Relaxed structures from a DFT study of these cases:
- trimethylgallium adsorbed on a full inhibitor layer of butanethiol (bound by BuSH → C4H9S* + ½ H2; 5.6 per nm²) on bare TiN(100)
- the reaction [C4H9S]* + GaMe3 → Me* + [C4H9S]GaMe2 (GaMe3 = trimethylgallium) at a full inhibitor layer of butanethiol (bound by BuSH → C4H9S* + ½ H2; 5.6 per nm²) on bare TiN(100)
- the reaction GaMe3 → GaMe2* + Me* (GaMe3 = trimethylgallium) at a full inhibitor layer of butanethiol (bound by BuSH → C4H9S* + ½ H2; 5.6 per nm²) on bare TiN(100)
- trimethylgallium adsorbed on a full inhibitor layer of butanethiol (bound by BuSH → C4H9S* + ½ H2; 5.6 per nm²), less one molecule per cell, on bare TiN(100)
- the reaction GaMe3 → GaMe2* + Me* (GaMe3 = trimethylgallium) at a full inhibitor layer of butanethiol (bound by BuSH → C4H9S* + ½ H2; 5.6 per nm²), less one molecule per cell, on bare TiN(100)
- the reaction [C4H9S]* + GaMe3 → Me* + [C4H9S]GaMe2 (GaMe3 = trimethylgallium) at a full inhibitor layer of butanethiol (bound by BuSH → C4H9S* + ½ H2; 5.6 per nm²), less one molecule per cell, on bare TiN(100)

They can include metastable forms and reference structures, such as a clean host or a free molecule. Learned potentials proposed many of the starting structures, and made any amorphous part.

A slab (C39GaH90N80S9Ti80), relaxed in r2SCAN+rVV10 with the first 80 atoms held:
299
Lattice="13.3585 0 0 0 13.3585 0 0 0 30" pbc="T T F"
N 0 0 6
N 6.679 0 6
Ti 4.676 0.668 6
Ti 11.355 0.668 6
N 2.672 1.336 6
N 9.351 1.336 6
Ti 0.668 2.004 6
Ti 7.347 2.004 6
N 5.343 2.672 6
N 12.023 2.672 6
Ti 3.34 3.34 6
Ti 10.019 3.34 6
N 1.336 4.008 6
N 8.015 4.008 6
Ti 6.011 4.676 6
Ti 12.691 4.676 6
N 4.008 5.343 6
N 10.687 5.343 6
Ti 2.004 6.011 6
Ti 8.683 6.011 6
N 0 6.679 6
N 6.679 6.679 6
Ti 4.676 7.347 6
Ti 11.355 7.347 6
N 2.672 8.015 6
N 9.351 8.015 6
Ti 0.668 8.683 6
Ti 7.347 8.683 6
N 5.343 9.351 6
N 12.023 9.351 6
Ti 3.34 10.019 6
Ti 10.019 10.019 6
N 1.336 10.687 6
N 8.015 10.687 6
Ti 6.011 11.355 6
Ti 12.691 11.355 6
N 4.008 12.023 6
N 10.687 12.023 6
Ti 2.004 12.691 6
Ti 8.683 12.691 6
Ti 0 0 8.112
Ti 6.679 0 8.112
N 4.676 0.668 8.112
N 11.355 0.668 8.112
Ti 2.672 1.336 8.112
Ti 9.351 1.336 8.112
N 0.668 2.004 8.112
N 7.347 2.004 8.112
Ti 5.343 2.672 8.112
Ti 12.023 2.672 8.112
N 3.34 3.34 8.112
N 10.019 3.34 8.112
Ti 1.336 4.008 8.112
Ti 8.015 4.008 8.112
N 6.011 4.676 8.112
N 12.691 4.676 8.112
Ti 4.008 5.343 8.112
Ti 10.687 5.343 8.112
N 2.004 6.011 8.112
N 8.683 6.011 8.112
Ti 0 6.679 8.112
Ti 6.679 6.679 8.112
N 4.676 7.347 8.112
N 11.355 7.347 8.112
Ti 2.672 8.015 8.112
Ti 9.351 8.015 8.112
N 0.668 8.683 8.112
N 7.347 8.683 8.112
Ti 5.343 9.351 8.112
Ti 12.023 9.351 8.112
N 3.34 10.019 8.112
N 10.019 10.019 8.112
Ti 1.336 10.687 8.112
Ti 8.015 10.687 8.112
N 6.011 11.355 8.112
N 12.691 11.355 8.112
Ti 4.008 12.023 8.112
Ti 10.687 12.023 8.112
N 2.004 12.691 8.112
N 8.683 12.691 8.112
Ti 4.694 0.657 10.213
Ti 11.37 0.674 10.225
N 2.677 1.337 10.23
Ti 0.652 2.003 10.202
Ti 7.368 2.015 10.242
Ti 3.339 3.361 10.247
Ti 5.996 4.66 10.237
Ti 12.683 4.686 10.239
N 10.682 5.344 10.246
Ti 1.979 6.002 10.24
Ti 8.684 6.014 10.23
Ti 4.674 7.342 10.228
Ti 11.334 7.355 10.229
Ti 0.672 8.691 10.22
Ti 7.331 8.682 10.23
Ti 3.33 10.004 10.228
Ti 10.03 10.031 10.223
Ti 12.676 11.349 10.231
Ti 6.029 11.36 10.219
Ti 2.016 12.668 10.195
Ti 8.675 12.693 10.245
N 6.686 0.012 10.267
N 9.364 1.333 10.285
N 5.343 2.665 10.271
N 12.026 2.68 10.271
Ti 10.027 3.334 10.262
N 1.327 4.004 10.275
N 8.015 4.012 10.272
N 3.993 5.348 10.276
N 6.675 6.671 10.264
N 13.344 6.69 10.271
N 2.668 8.001 10.268
N 9.338 8.028 10.262
N 12.023 9.349 10.268
N 5.336 9.355 10.264
N 1.33 10.687 10.263
N 8.022 10.682 10.269
N 4.02 12.006 10.256
N 10.684 12.035 10.272
N 0.009 13.345 10.262
Ti 2.686 1.337 12.212
N 0.708 1.948 12.224
N 4.721 7.38 12.25
N 0.714 8.709 12.249
N 6.072 11.385 12.245
N 2.082 12.703 12.194
N 4.615 0.619 12.251
N 11.449 0.691 12.26
N 7.415 2.03 12.291
N 5.947 4.652 12.305
N 12.666 4.727 12.31
Ti 10.678 5.349 12.314
N 1.91 5.981 12.294
N 8.692 6.041 12.285
Ti 6.686 6.661 12.328
N 11.292 7.353 12.279
N 7.278 8.66 12.29
N 3.272 9.983 12.292
N 10.073 10.057 12.265
N 12.637 11.332 12.307
N 8.618 12.662 12.295
Ti 6.67 0.043 12.373
Ti 9.403 1.325 12.401
Ti 5.328 2.661 12.377
Ti 12.086 2.673 12.387
N 3.329 3.331 12.436
N 10.028 3.32 12.389
Ti 1.295 3.997 12.379
Ti 7.989 4.018 12.365
Ti 3.975 5.343 12.382
Ti 13.326 6.718 12.36
Ti 2.681 7.99 12.368
Ti 9.327 8.057 12.36
Ti 12.033 9.342 12.392
Ti 5.333 9.371 12.372
Ti 1.333 10.711 12.372
Ti 8.026 10.666 12.371
Ti 4.034 11.984 12.354
Ti 10.686 12.049 12.384
Ti 0.03 13.326 12.371
H 10.516 4.406 14.24
H 10.076 6.201 14.357
S 10.259 0.091 14.519
S 6.081 1.471 14.503
S 3.601 6.762 14.483
S 8.947 9.398 14.541
S 4.959 10.774 14.498
S 1.07 12.239 14.455
S 0.183 2.833 14.595
S 13.002 8.303 14.58
S 7.438 5.267 14.7
C 10.58 5.343 14.804
H 3.853 0.625 14.978
H 11.606 5.58 15.038
H 5.206 4.522 15.184
H 1.411 6.046 15.189
H 6.778 8.528 15.164
H 2.791 9.95 15.176
H 8.456 12 15.217
H 12.329 11.464 15.345
H 8.12 0.35 15.517
C 4.754 0.831 15.571
H 10.885 7.791 15.649
C 8.881 12.932 15.596
C 2.388 6.123 15.678
C 7.723 8.696 15.694
C 3.753 10.099 15.678
H 8.31 2.468 15.773
C 6.109 4.663 15.785
C 13.316 11.678 15.765
H 5.107 13.228 15.95
H 13.087 4.756 15.993
H 2.699 5.114 15.967
H 8.098 7.717 16.002
C 11.916 7.884 15.993
H 4.121 9.113 15.968
H 11.844 3.513 16.136
H 6.425 3.683 16.146
C 12.92 3.682 16.094
H 0.374 10.732 16.116
H 10.001 2.3 16.211
H 4.063 2.726 16.34
Ga 9.304 4.795 16.26
C 9.083 2.843 16.447
H 12.237 6.907 16.361
H 12.588 0.163 16.598
H 5.409 6.54 16.557
H 1.913 8.012 16.56
H 7.089 10.548 16.561
H 3.087 11.923 16.583
C 4.45 1.776 16.726
H 11.529 9.827 16.803
C 5.88 5.629 16.938
C 2.323 7.051 16.885
C 7.514 9.599 16.902
C 3.607 11.01 16.888
C 13.232 12.688 16.902
C 9.315 12.79 17.05
C 11.991 8.892 17.127
H 0.867 13.111 17.087
H 2.502 1.025 17.211
H 5.387 2.007 17.246
H 3.339 7.246 17.243
H 4.603 11.314 17.232
H 9.778 11.808 17.203
H 10.081 0.18 17.281
H 1.284 3.441 17.339
H 6.847 5.927 17.343
C 0.216 3.208 17.385
H 13.038 9.114 17.358
H 8.486 9.829 17.356
H 0.141 2.12 17.473
H 8.791 2.59 17.47
H 5.622 8.771 17.503
H 0.472 6.308 17.633
C 3.462 1.174 17.716
H 4.042 4.807 17.717
H 1.876 10.028 17.694
H 7.689 0.594 17.816
H 7.376 12.23 17.807
C 6.603 8.968 17.95
H 3.818 0.182 18.006
C 9.17 5.721 18
C 1.482 6.479 18.013
H 8.812 6.749 17.979
C 2.865 10.345 18.04
H 11.752 11.577 17.979
C 8.147 12.977 18.013
C 5.055 5.028 18.069
H 10.253 8.138 18.117
H 7.003 7.99 18.232
C 12.719 12.038 18.178
H 10.998 2.904 18.327
H 12.658 4.908 18.339
H 1.872 5.493 18.289
H 3.391 9.426 18.323
H 5.489 4.066 18.357
C 11.291 8.359 18.371
H 10.156 5.721 18.47
H 0.034 11.221 18.453
C 12.925 3.882 18.607
H 8.503 5.134 18.637
H 11.744 7.397 18.642
H 2.916 3.019 18.738
C 3.267 2.012 18.973
H 4.602 6.922 19.036
H 0.975 8.332 19.029
H 6.005 10.793 18.971
H 2.165 12.152 19.019
H 11.793 0.373 19.124
C 11.68 3.18 19.134
C 6.441 9.818 19.201
C 4.996 5.935 19.291
C 1.407 7.355 19.255
C 2.718 11.242 19.261
C 12.573 13.002 19.339
H 0.302 3.966 19.413
H 10.784 10.215 19.382
H 0.143 0.193 19.526
H 4.205 2.112 19.525
C 8.58 12.894 19.47
H 2.534 1.554 19.641
C 11.321 9.284 19.579
H 3.695 11.541 19.649
H 9.291 0.33 19.708
H 11.945 2.274 19.675
H 5.994 6.083 19.711
H 2.397 7.523 19.684
H 7.407 9.997 19.68
H 9.072 11.94 19.68
H 11.128 3.825 19.822
H 5.792 9.329 19.932
H 12.343 9.548 19.862
H 0.785 6.889 20.024
H 4.361 5.512 20.073
H 2.183 10.732 20.066
H 7.732 12.986 20.151
H 12.298 12.483 20.26
H 10.849 8.806 20.44

A slab (C33H75N80S8Ti80), relaxed in r2SCAN+rVV10 with the first 80 atoms held:
276
Lattice="13.3585 0 0 0 13.3585 0 0 0 30" pbc="T T F"
N 0 0 6
N 6.679 0 6
Ti 4.676 0.668 6
Ti 11.355 0.668 6
N 2.672 1.336 6
N 9.351 1.336 6
Ti 0.668 2.004 6
Ti 7.347 2.004 6
N 5.343 2.672 6
N 12.023 2.672 6
Ti 3.34 3.34 6
Ti 10.019 3.34 6
N 1.336 4.008 6
N 8.015 4.008 6
Ti 6.011 4.676 6
Ti 12.691 4.676 6
N 4.008 5.343 6
N 10.687 5.343 6
Ti 2.004 6.011 6
Ti 8.683 6.011 6
N 0 6.679 6
N 6.679 6.679 6
Ti 4.676 7.347 6
Ti 11.355 7.347 6
N 2.672 8.015 6
N 9.351 8.015 6
Ti 0.668 8.683 6
Ti 7.347 8.683 6
N 5.343 9.351 6
N 12.023 9.351 6
Ti 3.34 10.019 6
Ti 10.019 10.019 6
N 1.336 10.687 6
N 8.015 10.687 6
Ti 6.011 11.355 6
Ti 12.691 11.355 6
N 4.008 12.023 6
N 10.687 12.023 6
Ti 2.004 12.691 6
Ti 8.683 12.691 6
Ti 0 0 8.112
Ti 6.679 0 8.112
N 4.676 0.668 8.112
N 11.355 0.668 8.112
Ti 2.672 1.336 8.112
Ti 9.351 1.336 8.112
N 0.668 2.004 8.112
N 7.347 2.004 8.112
Ti 5.343 2.672 8.112
Ti 12.023 2.672 8.112
N 3.34 3.34 8.112
N 10.019 3.34 8.112
Ti 1.336 4.008 8.112
Ti 8.015 4.008 8.112
N 6.011 4.676 8.112
N 12.691 4.676 8.112
Ti 4.008 5.343 8.112
Ti 10.687 5.343 8.112
N 2.004 6.011 8.112
N 8.683 6.011 8.112
Ti 0 6.679 8.112
Ti 6.679 6.679 8.112
N 4.676 7.347 8.112
N 11.355 7.347 8.112
Ti 2.672 8.015 8.112
Ti 9.351 8.015 8.112
N 0.668 8.683 8.112
N 7.347 8.683 8.112
Ti 5.343 9.351 8.112
Ti 12.023 9.351 8.112
N 3.34 10.019 8.112
N 10.019 10.019 8.112
Ti 1.336 10.687 8.112
Ti 8.015 10.687 8.112
N 6.011 11.355 8.112
N 12.691 11.355 8.112
Ti 4.008 12.023 8.112
Ti 10.687 12.023 8.112
N 2.004 12.691 8.112
N 8.683 12.691 8.112
Ti 4.697 0.666 10.218
Ti 11.374 0.671 10.227
N 2.681 1.339 10.233
Ti 0.654 2.003 10.204
Ti 7.371 1.997 10.224
Ti 10.055 3.341 10.239
N 8.019 4.011 10.244
Ti 5.982 4.658 10.236
Ti 12.661 4.698 10.248
Ti 1.983 5.998 10.248
Ti 8.714 6.022 10.216
N 6.674 6.676 10.239
Ti 11.328 7.334 10.237
Ti 4.651 7.351 10.213
Ti 0.674 8.688 10.229
Ti 7.331 8.701 10.216
Ti 3.328 10.008 10.23
Ti 10.032 10.021 10.232
Ti 12.679 11.348 10.233
Ti 6.025 11.368 10.22
Ti 2.019 12.669 10.202
Ti 8.678 12.686 10.241
N 6.687 0.01 10.266
N 9.37 1.331 10.272
N 5.349 2.668 10.27
N 12.036 2.678 10.272
Ti 3.347 3.365 10.253
N 1.322 4.006 10.282
N 10.676 5.341 10.251
N 3.993 5.35 10.278
N 13.343 6.689 10.277
N 2.663 8.002 10.271
N 9.338 8.029 10.262
N 12.022 9.341 10.275
N 5.333 9.362 10.258
N 1.33 10.687 10.262
N 8.023 10.685 10.269
N 4.02 12.011 10.259
N 10.685 12.031 10.274
N 0.013 13.343 10.265
Ti 2.697 1.337 12.214
N 0.72 1.942 12.207
Ti 8.02 4.006 12.234
Ti 6.66 6.683 12.216
N 4.715 7.385 12.249
N 0.726 8.716 12.243
N 6.072 11.39 12.247
N 2.081 12.705 12.22
N 4.63 0.63 12.266
N 11.448 0.686 12.268
N 7.43 2.03 12.263
N 10.04 3.307 12.342
N 12.645 4.734 12.338
N 1.916 5.982 12.31
N 8.635 6.034 12.309
N 11.266 7.329 12.303
N 7.268 8.668 12.257
N 3.278 9.988 12.297
N 10.072 10.054 12.288
N 12.636 11.327 12.302
N 8.628 12.666 12.291
Ti 6.676 0.059 12.367
Ti 9.409 1.313 12.389
Ti 5.343 2.683 12.38
Ti 12.081 2.676 12.393
N 3.337 3.336 12.438
Ti 1.306 3.998 12.372
N 6.012 4.678 12.391
Ti 3.988 5.339 12.4
Ti 13.316 6.709 12.381
Ti 2.69 7.976 12.372
Ti 9.329 8.049 12.364
Ti 12.037 9.348 12.377
Ti 5.323 9.388 12.365
Ti 1.342 10.709 12.373
Ti 8.022 10.659 12.361
Ti 4.039 11.99 12.361
Ti 10.679 12.052 12.378
Ti 0.032 13.316 12.376
Ti 10.639 5.341 12.519
S 6.135 1.583 14.506
S 0.142 2.785 14.536
S 3.642 6.676 14.543
S 13.019 8.187 14.519
S 8.858 9.285 14.549
S 4.966 10.792 14.517
S 1.008 12.15 14.491
S 10.203 0.155 14.551
C 10.039 5.179 14.594
H 9.438 4.273 14.755
H 6.679 8.284 14.848
H 9.432 6.037 14.886
H 3.907 0.754 14.961
H 8.125 12.36 14.994
H 1.448 5.891 15.161
H 2.8 9.954 15.182
H 10.889 5.122 15.267
H 10.849 7.504 15.264
H 12.227 11.342 15.281
C 7.59 8.343 15.459
C 4.784 1.005 15.573
H 7.972 7.325 15.589
C 8.762 13.051 15.56
H 8.191 0.612 15.695
C 2.404 5.982 15.69
C 11.821 7.592 15.747
C 3.756 10.114 15.694
C 13.203 11.529 15.743
H 11.63 3.386 15.853
H 12.849 4.665 15.915
H 5.121 0.072 16.032
C 12.695 3.584 15.962
H 2.728 4.976 15.971
H 12.136 6.59 16.045
H 4.127 9.133 16
H 0.236 10.564 16.073
H 4.114 2.966 16.157
C 4.435 2.033 16.637
H 1.932 7.868 16.589
H 3.119 11.967 16.575
H 12.471 13.357 16.582
H 11.264 9.438 16.683
H 6.763 9.91 16.661
C 7.262 8.947 16.814
H 9.453 11.431 16.807
C 2.266 6.877 16.914
C 3.581 11.028 16.898
C 9.099 12.463 16.919
C 13.086 12.509 16.903
H 2.417 1.402 17.024
C 11.713 8.482 16.97
H 5.473 7.784 17.077
H 0.72 12.914 17.136
H 13.135 1.929 17.243
H 5.34 2.274 17.206
C 13.192 3.021 17.284
H 4.568 11.285 17.305
H 7.038 12.003 17.336
H 0.89 3.271 17.411
H 3.253 7.011 17.373
H 12.711 8.704 17.366
H 8.192 9.155 17.356
H 9.912 13.036 17.379
H 0.304 6.232 17.501
C 3.35 1.532 17.584
H 10.413 3.892 17.627
H 9.884 7.572 17.639
C 6.379 8.023 17.646
H 1.75 10.143 17.593
H 6.898 7.069 17.796
C 7.873 12.513 17.83
H 7.566 0.202 17.939
H 11.524 11.44 17.931
H 3.629 0.541 17.956
C 1.297 6.326 17.952
C 2.741 10.383 17.994
H 10.691 2.213 18.079
C 10.87 7.816 18.053
H 1.6 5.311 18.231
C 12.499 11.878 18.16
H 11.327 6.857 18.327
H 3.19 9.425 18.277
C 10.886 3.249 18.373
H 2.935 3.49 18.424
C 12.385 3.517 18.486
H 13.137 11.045 18.478
H 12.55 4.59 18.628
C 3.136 2.47 18.764
H 5.524 9.598 18.869
H 11.68 0.333 19.023
H 0.884 8.204 18.963
C 6.013 8.628 18.994
H 10.256 9.645 19.04
H 2.124 12.217 18.974
H 8.356 10.84 19.118
C 1.211 7.189 19.204
C 2.601 11.267 19.225
C 8.122 11.903 19.2
H 10.382 3.428 19.325
C 10.716 8.687 19.292
C 12.358 12.879 19.297
H 2.296 2.155 19.386
H 4.027 2.509 19.396
H 12.778 3.027 19.383
H 13.324 13.331 19.544
H 5.336 7.981 19.556
H 6.904 8.789 19.606
H 2.186 7.268 19.693
H 11.689 8.902 19.741
H 3.58 11.492 19.656
H 8.964 12.392 19.698
H 7.248 11.999 19.848
H 0.506 6.773 19.927
H 1.998 10.786 19.999
H 10.095 8.206 20.05
H 11.968 12.409 20.202

A molecule (C6GaH15S), relaxed in r2SCAN+rVV10:
23
C6GaH15S
C -1.632 -1.173 2.475
C -0.84 -0.9 1.204
C 0.398 -1.777 1.091
C 1.218 -1.55 -0.172
S 2.097 0.059 -0.2
H -1.962 -2.214 2.516
H -1.021 -0.986 3.361
H -2.517 -0.54 2.541
H -0.537 0.152 1.18
H -1.476 -1.061 0.327
H 1.037 -1.627 1.967
H 0.091 -2.83 1.105
H 0.59 -1.633 -1.061
H 2.002 -2.304 -0.255
Ga 0.802 1.422 -1.326
C -0.872 0.797 -2.116
H -0.904 -0.283 -2.255
H -1.034 1.281 -3.08
H -1.701 1.075 -1.461
C 1.475 3.249 -1.44
H 1.548 3.563 -2.483
H 0.784 3.933 -0.943
H 2.454 3.347 -0.975
